DFT results

* α-cristobalite SiO2(101) with 4.9 single silanols per nm², Cl atom (in Cl3H2HfO3Ti; bonded to Ti; accepting an H bond from O; one of 3 alike) of the adsorbed product of the step Hf-O-H* + TiCl4 → Hf-O-TiCl3* + HCl (earlier: HfCl4 binds at O-H and loses Cl as HCl, then H2O replaces the grafted group's Cl with OH, releasing HCl (three times)), coverage 0.61 per nm²: r2SCAN+rVV10 (remark: the product may have lower forms) chlorine–titanium bond length 2.29 Å, H···A hydrogen-bond length (accepted from O) 2.53 Å, vertical position with respect to the top non-H surface atom prior to adsorption 1.8 Å